| formula | symmetry | functional | index of refraction from the PBEsol high-frequency dielectric constant | minimum phonon energy ħω at q = k_CBM − k_VBM [meV] |
|---|---|---|---|---|
| SrAlSnH | P3m1 | PBEsol | 4.13 | 7 |